Q: What does PBE give for In4Al2AsSb5 in P3m1?
A: The cell parameter a is 4.541 Å and the lattice parameter c is 22.29 Å.

Q: What does HSE06 give for a (010) thin film of ordered Sn0.5Si0.5O2 (t_film ≈ 9 Å, surface ∥ parent {100}_tet, Se replacing the outermost O)?
A: The theoretical smallest direct gap is 1.711 eV.

Q: What does r2SCAN+rVV10+SOC give for a neutral sulfur-on-selenium antisite (site 1 of 2) in ordered HfS0.5SeTe0.5 in No. 156 (24-atom supercell, elemental reference states) (remark: doubtful: it includes the strain energy of another functional's geometry)?
A: The formation enthalpy is -0.4 eV.

Task: estimate the PBE result for a neutral aluminum vacancy in yttrium orthoaluminate (YAlO3) in No. 155 (40-atom host supercell).
Answer: M_tot per cell 3 μB and maximum atom-resolved spin moment 0.336 μB

Task: estimate the PBE result for the 1H-CaAlSi(11-20) surface in No. 187 (film 16.8 angstroms in thickness).
Answer: mean nearest-neighbour (NN) spacing 2.697 Å, distance between the top and bottom atomic planes of the slab 15.29 Å and minimum nearest-neighbour distance 2.409 Å

Task: estimate the optB86b-vdW result for Ga2GeSiO7 in No. 8 (remark: doubtful).
Answer: direction-averaged hole mass mh (harmonic mean) 2.119 m_e

Q: What does PBEsol give for the PbSnSSe(11-20) surface in No. 160 (film 6.3 angstroms in thickness)?
A: The surface formation energy is 0.5 J/m^2.

Q: What does r2SCAN give for a two-dimensional (2D) nanosheet of ZnCo3Br8?
A: The mean nearest-neighbour (NN) spacing is 2.592 Å, the thickness between the outermost atoms is 2.877 Å, the cell parameter a is 7.493 Å, the average distance between Co and its 6 nearest neighbours is 2.591 Å and the average distance between Zn and its 6 nearest neighbours is 2.610 Å.

Task: estimate the LDA result for the Al2GeSiO7(0 1 0) surface in No. 8 (film 3.9 angstroms in thickness) (remark: doubtful: the cell's symmetry or starting geometry may have kept it from a lower structure).
Answer: conduction band minimum below the vacuum level 4.8 eV

Q: What does PBEsol+D3(BJ) give for the (11-20) surface of Zn2AsBr in R3m (6.1 Å film)?
A: The ionization potential is 5.2 eV.

Q: What does PBEsol give for a (11-20) slab of copper chromium disulfide (CuCrS2) in No. 160 (film 5.2 angstroms in thickness)?
A: The maximum atom-resolved spin moment is 2.727 μB.

Q: What does r2SCAN+D3(BJ)-ATM give for the (11-20) surface of ScTe2Sb3Se in R3m (4.2 Å film) (remark: doubtful)?
A: The electronic density of states near the Fermi level (within about 0.2 eV) is 0.262 states/eV per atom.

Task: estimate the SevenNet-l3i5 (machine-learned potential) result for MgZn5O6 in P31m.
Answer: atomic volume 12 Å3/atom

Task: estimate the r2SCAN result for Ta2Nb2CN3 in No. 156 (remark: doubtful: it includes the strain energy of another functional's geometry).
Answer: ΔHf -1.1 eV/atom

Task: estimate the vdW-DF-C09 result for a (11-20) slab of cadmium tin phosphide (CdSnP2) in No. 160 (film 4.2 angstroms in thickness) (remark: doubtful: it includes the strain energy of another functional's geometry).
Answer: surface formation energy 0.6 J/m^2

Task: estimate the PBE result for a (10-10) thin film of titanium (Ti) (approx. thickness 13 Å, Nb instead of the outermost Ti).
Answer: work function 4.0 eV

Task: estimate the LDA result for the (100) surface of In3Ga2PAs4 in Imm2 (6.3 Å film).
Answer: ionization potential 5.0 eV

Q: What does MACE-MPA-0 (machine-learned potential) give for the C49 hafnium digermanide(0 0 1) surface (film 9.4 angstroms in thickness)?
A: The surface formation energy is 1.4 J/m^2.

Task: estimate the PBE result for the Fe3Co2Ni(11-20) surface in No. 164 (film 8.0 angstroms in thickness).
Answer: electronic density of states near the Fermi level (within about 0.2 eV) 0.869 states/eV per atom, spin polarization near the Fermi level -67.30 % and maximum atom-resolved spin moment 2.969 μB

Task: estimate the r2SCAN+SOC result for the PdPb2(1 0 1) surface in No. 140 (film 4.5 angstroms in thickness) (remark: doubtful).
Answer: electronic density of states near the Fermi level (within about 0.2 eV) 0.428 states/eV per atom

Task: estimate the MACE-MPA-0 (machine-learned potential) result for a two-dimensional (2D) nanosheet of orthorhombic germanium monosulfide (1 layer thick) (remark: doubtful: it includes the strain energy of another functional's geometry).
Answer: ΔHf -0.2 eV/atom

Q: What does PBEsol give for the RbAuO2(1 0 0) surface in No. 63 (film 11.8 angstroms in thickness)?
A: The conduction band minimum below the vacuum level is 2.8 eV.

Task: estimate the PBEsol result for a (1 1 0) slab of niobium phosphide (NbP) in No. 109 (film 7.0 angstroms in thickness).
Answer: work function 4.0 eV

Q: What does r2SCAN give for a neutral cobalt vacancy (site 1 of 2) in Co3NiSi8 in No. 65 (24-atom supercell, elemental reference states) (remark: doubtful: it includes the strain energy of another functional's geometry)?
A: The formation enthalpy is 2.9 eV.

Q: What does PBEsol give for an aluminum dopant on a mercury site in PrHg2Cd in No. 225 (doped with 25% aluminum) (remark: not the ground state)?
A: The cell parameter a is 7.149 Å, the mean dopant-site bond length (CN = 8) is 3.075 Å and the relative change in volume per atom is -2.179 %.

Task: estimate the PBEsol result for a bismuth dopant on a cadmium site in cadmium thioaluminate (CdAl2S4) in No. 141 (1 in every 4 substituted).
Answer: cell parameter a 7.304 Å, lattice parameter c 10.40 Å, mean dopant-site bond length (CN = 4) 2.638 Å and relative change in volume per atom 2.889 %

Task: estimate the r2SCAN result for the ZrV2N3(10-10) surface in No. 164 (film 10.5 angstroms in thickness).
Answer: surface formation energy 1.9 J/m^2

Q: What does optB86b-vdW give for a sheet of SiSSe in P3m1 (2 layers)?
A: The cleavage energy Ecl is 0.4 J/m^2.

Task: estimate the PET-OMat-S (machine-learned potential) result for the W2Mo(0 0 1) surface in No. 139 (film 14.2 angstroms in thickness).
Answer: surface formation energy 3.9 J/m^2

Task: estimate the MACE-MPA-0 (machine-learned potential) result for a two-dimensional (2D) nanosheet of BiSb5Se6Te3.
Answer: ΔHf -0.2 eV/atom

Q: What does PET-OMat-S (machine-learned potential) give for FeCo2Pt in No. 12?
A: The softest optical mode frequency at q = 0 (negative if unstable) is 125.1 1/cm.

Q: What does HSE06 give for a neutral N vacancy (site 4 of 6) in InGa3Al2N6 in Pm (24-atom cell)?
A: The theoretical largest energy gap near the Fermi level is 1.909 eV and the theoretical highest occupied to lowest unoccupied eigenvalue gap is 0.000 eV.